Cu6MgSi2 (space group P4/mmm), neutral Mg vacancy (V_Mg), 36-atom host supercell | HSE06 | density of states N(E) averaged over approximately EF ± 0.4 eV 0.240 states/eV per atom
Co3Ta (space group P63/mmc), (10-10) surface, film 8.8 angstroms in thickness | r2SCAN | workfunction 4.51 eV
Sn2Cd2As3Sb (space group C2), P incorporated on the As sublattice (P_As) (site 1 of 2), substituted fraction x = 1/12 | r2SCAN | ΔE_sub 0.08 eV
Cu4Ti3Si2 (space group P-62m), (10-10) surface, film 15.7 angstroms in thickness | HSE06 | calculated band gap 0.00 eV
BiSb2As5Te6 (space group Pm) | LDA (remark: doubtful: it relaxed to a cell whose proportions differ from the given one's by over 8%) | ΔH_mix relative to Bi3As5Te6 (Pm) and Sb3As5Te6 (Pm) 2.808 meV atom⁻¹
CuAgYLa (space group P4mm) | PBEsol | ΔEf -0.21 eV/atom
zincblende MgSe, Mo incorporated on the Mg sublattice (Mo_Mg), substituted fraction x = 1/27 | AM05 (remark: doubtful: it includes the strain energy of another functional's geometry) | ΔE_sub 5.19 eV
Pd5Ti3 (space group P4/mmm), Pb incorporated on the Ti sublattice (Pb_Ti) (next to 10 Pd and 4 Ti), substituted fraction x = 1/12 | PBEsol | ΔE_sub 1.54 eV
CaPd6Bi (space group P4/mmm), Zr substituting for Ca, 1 in 4 | r2SCAN (remark: doubtful: it includes the strain energy of another functional's geometry) | ΔE_sub -1.50 eV
NiCo3Mn4 (space group Fmm2) | r2SCAN | S-wave velocity of the polycrystalline material 4.108 km/s | Debye characteristic temperature from elastic data 629.6 K
NbRu3Si2 (space group P4/mmm) | HSE12s (remark: doubtful) | density of states N(E) averaged over approximately EF ± 0.4 eV 0.383 states/eV per atom
Tl2TeCl4IBr (space group I4) | PBEsol | CBM effective mass 0.74 m_0
PtLa4 (space group I4/m), neutral Pt vacancy (V_Pt), 25-atom host supercell | MVS | density of states N(E) averaged over approximately EF ± 0.4 eV 1.310 states/eV per atom
ZrSe2Br2 (space group C2/m), S incorporated on the Br sublattice (S_Br), substituted fraction x = 1/12 | LDA | net magnetic moment of the simulation cell (spin only) 0.962 μ_B | largest single-site spin moment (m_max) 0.303 μ_B
Heusler InNi2Mg, (110) surface, film 8.6 angstroms in thickness | PBEsol | density of states N(E) averaged over approximately EF ± 0.2 eV 0.511 states/eV per atom
AlZn2AgAu4 (space group R-3m), neutral antisite Au on the Zn sublattice (Au_Zn), 32-atom host supercell | r2SCAN | max. displacement of host atoms 0.243 angstrom
LaOH (space group R-3m), (11-20) surface, film 4.0 angstroms in thickness | HSE06 | electron affinity (EA) 1.00 eV
Fe4ScP2 (space group P42/mnm), (001) surface, film 5.3 angstroms in thickness | MACE-MPA-0 (machine-learned potential) | surface formation energy 2.12 J m-2
GaZnPdSr (space group R3m), Hf incorporated on the Sr sublattice (Hf_Sr), substituted fraction x = 1/8 | r2SCAN | ΔE_sub 1.81 eV
AlGa4As2Sb3 (space group Cm), neutral antisite Ga on the Sb sublattice (Ga_Sb) (site 2 of 3), 30-atom host supercell, chemical potentials taken from the elemental phases | LAK (remark: doubtful: it includes the strain energy of another functional's geometry) | E_f 1.43 eV
VNiGe (space group P21/m), (010) surface, 8.1 Å film | HSE06 | calculated band gap 0.00 eV
HgCN2 (space group P21/c) | M08-HX | calculated widest DOS gap near the Fermi level EF 5.431 eV | calculated energy of the lowest unoccupied state relative to the highest occupied state 5.431 eV
corundum-type V2O3 (space group R-3c), W incorporated on the vanadium sublattice (W_V), substituted fraction x = 1/16 | r2SCAN (remark: doubtful) | density of states N(E) averaged over approximately EF ± 0.4 eV 0.447 states/eV per atom | largest single-site spin moment (m_max) 1.613 μ_B
Al2NiIrMo12 (space group Pmm2) | r2SCAN (remark: doubtful: the average over energy may be far from the value at the Fermi level itself, and can even change the other way) | density of states N(E) averaged over approximately EF ± 0.4 eV 0.774 states/eV per atom
Nb3B4 (space group Immm), (010) surface, film 4.9 angstroms in thickness | HSE06 | density of states N(E) averaged over approximately EF ± 0.2 eV 0.470 states/eV per atom
Ag2SbS3 (space group Imm2) | MGGAC (remark: doubtful: the cell's symmetry or starting geometry may have kept it from a lower structure) | density of states N(E) averaged over approximately EF ± 0.2 eV 0.170 states/eV per atom
rock-salt BaO (space group Fm-3m), Si incorporated on the O sublattice (Si_O), dopant: Si, 12.5% | r2SCAN+D3(BJ)-ATM | net magnetic moment of the simulation cell (spin only) 2 μ_B | largest single-site spin moment (m_max) 1.094 μ_B
Ti5Si2Bi (space group Fmmm), Pb substituting for Si, 1 in 8 | r2SCAN | lattice parameter along the a axis 9.481 angstrom | lattice constant b 9.547 angstrom | c-axis length 12.23 angstrom | average distance from the dopant site to its 9 nearest neighbors 2.774 angstrom | relative change in volume per atom 2.289 %
trigonal K2SiH6 | r2SCAN+D4 | CBM effective mass 0.45 m_0
AgPd2Ti2 (space group P4/mbm), (100) surface, film 3.7 angstroms in thickness | r2SCAN+D3(BJ)-ATM | workfunction 4.06 eV
InCe2Ge2 (space group P4/mbm), neutral Ce vacancy (V_Ce), 30-atom host supercell | PBEsol (remark: doubtful) | net magnetic moment of the simulation cell (spin only) 7.182 μ_B
Ba2LaNbO6 (space group C2/m) | GW (G₀W₀@HSE06) | calculated widest DOS gap near the Fermi level EF 4.862 eV | calculated energy of the lowest unoccupied state relative to the highest occupied state 4.862 eV